Calculated properties

bare Mo(110) surface, H2 adsorbed on a full inhibitor layer of acetic acid (bound by AcOH → C2H3O* + O* + ½ H2; 3.9 per nm²), 1.54 nm² cell by r2SCAN+rVV10 → shortest distance from the molecule's H to the surface's O 2.67 Å, net Bader charge of the adsorbed molecule 0.00 e
gas-phase dissociative ionization e⁻ + Ti(SiH3)(OMe)3 → Ti(OMe)3 + SiH3⁺ + 2 e⁻ by PBE0-D3(BJ)//ωB97X-D3(BJ) (remark: not checked against measurements) → thermochemical threshold energy at 0 K 10.22 eV
φ-AgIn2 (I4/mcm) by DFT-r2SCAN → lattice constant a 6.903 Å, lattice constant c 5.642 Å [experimental value: a = 6.883, c = 5.615 Å (CuAl2 type)]
gaseous SnH2(thf), name: dihydrido(tetrahydrofuran)tin by binary-encounter-Bethe (BEB) theory on Hartree-Fock orbitals with an ωB97M-V threshold (remark: not checked against measurements) → total electron-impact ionization cross section at 8 eV 0.130 Å², total electron-impact ionization cross section at 10 eV 1.02 Å², total electron-impact ionization cross section at 12 eV 2.08 Å², total electron-impact ionization cross section at 15 eV 3.82 Å², total electron-impact ionization cross section at 20 eV 7.19 Å², total electron-impact ionization cross section at 30 eV 12.1 Å²
gaseous SiEt(OMe)2, name: ethyldimethoxosilicon by ωB97M-V//ωB97X-D3(BJ) → Si 3p share of the orbital emptied by vertical ionization 43 %, O 2p share of the orbital emptied by vertical ionization 18 %, Si 3s share of the orbital emptied by vertical ionization 18 %, C 2p share of the orbital emptied by vertical ionization 11 %, share of the orbital emptied by vertical ionization that lies outside the free atoms' occupied shells 5 %, root-mean-square radius of the orbital emptied by vertical ionization 1.8 Å
As replacing Si at the (211) twin in C11b-structured WSi2, one solute atom per 0.85 nm² by DFT-PBEsol (remark: not checked against measurements) → Rice-Wang change in the work of separation per solute atom (negative if embrittling) (solute left where the cleavage finds it) -0.33 eV
monoclinic HfO2(010) sandwiched between TiN(001) electrodes with an excess of 3.7 O atoms/nm², O atom (bonded to 1 Al at 1.87 Å, 2 Hf at 2.08 to 2.56 Å and 1 Ti at 2.08 Å; bonded to the added Al; 2.0 Å into the monoclinic HfO2(010) from the electrode's outer plane) at Al on N's site (2.4 Å into the monoclinic HfO2(010) from the electrode's outer plane) in a stack by DFT-r2SCAN (remark: one small model of the interface; includes a wider rearrangement of the stack; atoms move off their sites) → Bader charge of O (ground state) -1.49 e, gain of electrons on the atom with a core hole (in the bands within about 1 eV of the Fermi level) -0.01
an isolated pair of neutral Co and Hg atoms, lowest electronic state found, classical scattering by the repulsive part of the potential, by centre-of-mass energy by scalar-relativistic r2SCAN (remark: not checked against measurements) → momentum-transfer cross section (at 100 eV) 4.62 Å², momentum-transfer cross section (at 300 eV) 2.90 Å², momentum-transfer cross section (at 1000 eV) 1.63 Å², momentum-transfer cross section (at 3000 eV) 0.913 Å²
an isolated pair of neutral Co and Ta atoms, lowest electronic state found, head-on collision, by centre-of-mass energy by scalar-relativistic CCSD(T) (remark: not checked against measurements; lacks spin-orbit coupling, which matters here; less sure, as one determinant describes the pair poorly) → distance of closest approach (at 1 eV) 1.628 Å
pristine TiN (100) facet, S atom (in F2S, which has no bond to the surface; bonded to 2 F) of reacted SF6 (split into F2S (with no bond to the surface) and 4 × F (on Ti)), coverage 0.86 per nm² by r2SCAN ΔSCF on r2SCAN+rVV10 geometries (remark: not checked against measurements; other products may be lower) → initial-state part of the S 2p3/2 shift (relative to S bonded to 6 F in gaseous SF6, after adding the adsorbate-free surface's work function) -9.84 eV
B substituting for Si at the coincidence interface of tetragonal WSi2(110) with Si-terminated 3C-SiC(111), one solute atom per 0.71 nm², matched at 4:9 surface cells, rotated by 0.2°, SiC strained by -1.7% and -2.5% by DFT-r2SCAN (remark: this method missed its lab check; an idealized interface, with no sites tried inside the SiC; includes a transfer of charge that parted faces wouldn't have) → Rice-Wang change in the work of separation per solute atom (negative if embrittling) (solute on the SiC fracture surface) 0.57 eV, change in the work of separation per area (solute on the SiC fracture surface) 0.13 J/m²
a-In–Ga–Zn–O with cation ratio In:Ga:Zn = 2:1:2, O atom (bonded to 2 In, 1 Ga and 1 Zn at 2.03 to 2.18 Å), defect-free, quenched sample 1 by DFT-r2SCAN (remark: such values missed their lab check; a learned potential made the glass) → quadrupole coupling C_Q of ¹⁷O -2.93 MHz, field-gradient asymmetry η 0.61
gaseous SiBr(OMe)3, name: bromotrimethoxysilane by ωB97M-V//ωB97X-D3(BJ) (remark: the ion is at best metastable) → Si 3s share of the extra electron's orbital in the relaxed anion 26 %, Si 3p share of the extra electron's orbital in the relaxed anion 25 %, Br 4p share of the extra electron's orbital in the relaxed anion 20 %, O 2p share of the extra electron's orbital in the relaxed anion 16 %, share of the extra electron's orbital in the relaxed anion that lies outside the free atoms' occupied shells 6 %, root-mean-square radius of the extra electron's orbital in the relaxed anion 2.1 Å
F-43m SiGe host with phosphorus incorporated at 0.926% of the germanium lattice positions (2.2×10²⁰ cm⁻³), ordered alloy, periodic array of neutral dopants, at the undoped r2SCAN lattice, no spin-orbit coupling by LAK on r2SCAN geometries (remark: the same calculation in HSE06 missed its lab check) → optical effective mass (undoped host with as many electrons in rigid bands) 0.319 m_e, unscreened plasma energy (undoped host with as many electrons in rigid bands) 0.968 eV
aqueous [CoCl5(H2O)]²⁻ ion, octahedral, singlet by B3LYP-D4/C-PCM with 12 explicit outer waters (remark: a species may have a lower form; a closed shell was kept, though an open one is lower) → mean bond length from Co to Cl 2.308 Å, mean bond length from Co to water 1.956 Å, number of hydrogen bonds donated to the outer waters 2, number of hydrogen bonds accepted from the outer waters 8
clean Si(001)-2×1, band of the symmetric Si-Cl stretch of Cl bonded to Si (mixed with the skeletal bend at SiH bonded to C and two Cl; one mode per cell) at the reacting site after the step SiH2Cl2(g) → SiHCl2* + H* (at the two atoms of one dimer (bare Si and bare C)), 2.4 nm² cell by r2SCAN+rVV10 (remark: not checked against measurements; this method's intensities are noisy on Si and Ge, and weak ones by twofold or more; the product may have lower forms) → infrared intensity (per cell, field normal to the surface) 16 km/mol
a-SiO2 terminated by OH at an areal density of 4.1 nm⁻², band of the bend of OH bonded to Si (mixed with the Si-O stretch of OH bonded to Si; umbrella of SiH3 bonded to O; the 2nd highest in wavenumber of 3 such; one mode per cell) at the reacting site after the step O-H* + SiH3(NiPr2) → O-SiH3* + HNiPr2, 1.5 nm² cell by r2SCAN+rVV10 (remark: not checked against measurements; one small patch, and a learned potential made the glass; the product may have lower forms) → infrared intensity (per cell, field normal to the surface) 160 km/mol
slab model of the orthorhombic Pca21 ZrO2 (001) surface (free-standing, 6 cation layers), polar axis c, at -1.5% biaxial strain, bare, faces named by its polarization as cut by r2SCAN on r2SCAN+rVV10 geometries (remark: not checked against measurements) → energy of the equally strained crystal that it was cut from relative to the bulk monoclinic (P21/c) phase without strain 79.1 meV per cation
L10 MgIn by DFT-r2SCAN (remark: not checked against measurements) → share of the projected density of states at the Fermi level (Mg s orbitals) 17 %, share of the projected density of states at the Fermi level (Mg p orbitals) 7 %, share of the projected density of states at the Fermi level (Mg d orbitals) 1 %, share of the projected density of states at the Fermi level (In s orbitals) 13 %, share of the projected density of states at the Fermi level (In p orbitals) 60 %, share of the projected density of states at the Fermi level (In d orbitals) 1 %
cubic BP, C_P center, charge -1, no free-carrier scattering, 1e20 defects/cm³ by r2SCAN + T-matrix and Boltzmann transport (remark: this method missed its lab check on dopants that give free carriers) → lattice thermal conductivity at 300 K (free paths limited by boundaries to 20 nm) 30.3 W/(m K), lattice thermal conductivity at 300 K (free paths limited by boundaries to 100 nm) 83.2 W/(m K), lattice thermal conductivity at 300 K (free paths limited by boundaries to 1000 nm) 202 W/(m K)
gallium zinc oxide (amorphous, 5 Ga per 1 Zn), Ga atom (bonded to 4 O; 3.75 Å from the defect) at an O vacancy holding two H (charge +2; as one H on metal and a hydroxyl; the missing O was bonded to 3 Ga; nearest metals Ga at 1.8 Å, Ga at 1.9 Å, Ga at 2.2 Å, Ga at 3.4 Å and Ga at 3.7 Å) by LAK on r2SCAN geometries (remark: such values missed their lab check; a learned potential made the glass) → quadrupole coupling C_Q of ⁷¹Ga -18.3 MHz
HfF4(100), ligand transfer F* + Hhfac → hfac* + HF, which hands hfac to a top Hf atom (originally bonded to 6 F), 1.52 nm² cell by r2SCAN+rVV10 (remark: not checked against measurements) → adsorption energy before reaction (negative if bound) -1.58 eV, reaction energy (from the separated reactants to the separated products) -0.75 eV, reaction energy (from the separated reactants to the adsorbed products, before desorption) -1.35 eV, desorption energy of the gaseous product 0.59 eV
monoclinic InGaZnO4 (P2/m, #10), Co_Ga center, Ga and Zn ordered in rows, charge +1, spin 3/2, about Cs symmetry, nucleus: In with 6 O at 2.15 to 2.31 Å, 3.68 Å from the atom with the most spin by r2SCAN on HSE06 geometries (remark: the ground state is unsure) → quadrupole coupling eQVzz/h of ¹¹⁵In 213 MHz, net spin on the atom (in its Voronoi cell) 0.000 electrons
reaction SiFClI2(g) + e⁻ → SiFI2⁺(g) + Cl⁻(g) + e⁻ by CCSD(T)//ωB97X-D3(BJ) (remark: not checked against measurements) → thermochemical threshold energy at 0 K 8.52 eV